Computed values

gas-phase reaction GeMe3(OEt) → GeMe3(OH) + C2H4 by r²SCAN-D4//PBE0-D3(BJ) (remark: not checked against measurements) => reaction enthalpy at 298 K 63.5 kJ/mol
gas-phase reaction Ir(allyl)(chd) + H2 → IrH(chd) + propene, chd: 1,3-cyclohexadiene by r²SCAN-D4//PBE0-D3(BJ) (remark: not checked against measurements) => reaction enthalpy at 298 K 103.8 kJ/mol
gas-phase reaction Si(CH3)3(N(C(CH3)(NCH3))(CH3)) → Si(CH3)3(NC(CH3)(NCH3)) + CH3 by r²SCAN-D4//PBE0-D3(BJ) (remark: not checked against measurements; a species has a lower, rearranged form) => reaction enthalpy at 298 K 296.7 kJ/mol
gas-phase reaction Ti(CH3CH(CH3)O)4 → Ti(CH3CH(CH3)O)3 + CH3CH(CH3)O by ωB97M-V//PBE0-D3(BJ) (remark: not checked against measurements) => reaction enthalpy at 298 K 390.0 kJ/mol